Simulation summary

Crystal	Space group	measured	Functional	Remark	Formation energy [eV per atom]
La2Zn3Ag5	#5	-	PBEsol+D3	doubtful: it includes the strain energy of another functional's geometry	-0.22
SrCuZnGe2	#129	-	DFT (LDA)	doubtful: it includes the strain energy of another functional's geometry	-0.35
InBi2Se4	#55	-	hybrid DFT (HSE06)	doubtful: it includes the strain energy of another functional's geometry	-0.33
Zr2ZnN	#63	-	r2SCAN+SOC	-	-1.16
YTaN2O	#26	-	hybrid DFT (HSE06)	-	-2.06
Ta2W2Mo	#166	-	DFT (LDA)	doubtful: it includes the strain energy of another functional's geometry	-0.07
Ba2Ag5BiS6	#12	-	DFT-PBEsol	-	-0.76
BaMnP2O7	#2	-	DFT-PBEsol	-	-2.46
PtSnS	#29	-	DFT (r2SCAN)	-	-0.68
BiAsSe3	#160	-	rVV10	-	-0.22
FeF2	#60	FeF2 (P42/mnm): formation enthalpy -703 kJ/mol (298 K)	DFT-PBEsol	not the ground state	-1.83
PbCuF4	#12	-	SevenNet-l3i5 (machine-learned potential)	-	-1.98
BiSb3S2Se2Te2	#6	-	rev-vdW-DF2	-	-0.26
SrRuGa	#129	-	DFT (r2SCAN)	-	-0.32
NbVW2Si2C6	#8	-	PET-OMAD-S (machine-learned potential)	-	0.24
Be3ZnSeTe3	Pmm2	-	PET-MAD-S 1.6 (machine-learned potential)	-	-0.57
BaSrSH2	#12	-	r2SCAN-L	-	-1.30
CoPtNi2	I-4m2	-	hybrid DFT (HSE06)	doubtful: it includes the strain energy of another functional's geometry	-0.28
Ta4V3C7	#166	-	DFT-PBEsol	-	-0.58
IrGa4Al	I4/mcm	-	PET-OMat-S (machine-learned potential)	-	-0.34
TiPt2Cu	#139	-	DFT (r2SCAN)	-	-0.83
K2NaNbO4	#82	-	hybrid DFT (HSE06)	doubtful: it includes the strain energy of another functional's geometry	-2.24
MgCuP	#194	-	DFT (LDA)	-	-0.43
ScRhPtZn	#216	-	DFT-PBEsol	-	-0.87